Calculated properties

compound & system & functional & remark & Ga-N distance at the transition state (a bond that the reaction forms) [Å] & Ga-H distance at the transition state (a bond that the reaction forms) [Å] & N-H distance at the transition state (a bond that the reaction breaks) [Å] & lower bound on the transition state's imaginary frequency [cm-1] \\
\hline
H-precovered InN(0001), reaction site excepted & reaction GaCl(g) + NH2* → NH(GaHCl)* (insertion in a surface bond) at a surface In atom, H-covered to 0.75 monolayer, next to an H-covered In, 1.30 nm² periodic surface cell & r2SCAN+rVV10 & other bonds change too; the surface rearranged as it relaxed & 1.94 & 1.62 & 1.65 & 1305 \\